crystal	case	method	remark	energy barrier to migration along [0 1 0] [eV]
ordered crystalline GaInO4Zn	F interstitial migration, -1 charge state	RPA+ on HSE06's orbitals	this method missed its lab check	1.07